DFT results

When GaO10V4 (C2/m, No. 12) is calculated with r2SCAN, the bulk modulus is 70 GPa.
When La2Co3NiB4 (C222) is calculated with r2SCAN, the bulk modulus is 143 GPa.
When Na2AuAs (Cmcm) is calculated with r2SCAN+rVV10, the bulk modulus is 36 GPa.
We ran r2SCAN on I4Si (I-42m, No. 121) and found that its bulk modulus is 3 GPa.
We ran r2SCAN on GeH4K4N2O3 (P2_1/c, No. 14) and found that its bulk modulus is 27 GPa.
We ran r2SCAN+rVV10 on NbTe2 (P6_3/mmc, No. 194) and found that its bulk modulus is 34 GPa.
When Be8Fe4Sc (I4/mmm, No. 139) is calculated with r2SCAN, the bulk modulus is 127 GPa.
When HMn2NP2Sr2 (Cmcm, No. 63) is calculated with r2SCAN, the bulk modulus is 59 GPa.